Simulation summary

compound; case; functional; remark; energy required to remove 2 F as free atoms, with the charge staying at 0 [eV]; binding energy of 2 F relative to free atoms (positive = bound), with the Fermi level at the conduction band minimum of amorphous Al2O3 [eV]
O-deficient site (V_O) with 2 F added, close to the a-Al2O3/a-SiO2 interface; 1.2 Å into the amorphous Al2O3 from interface 1; r2SCAN meta-GGA; "one site in one model; includes a wider rearrangement of the stack; not checked against measurements"; 13.70; 13.70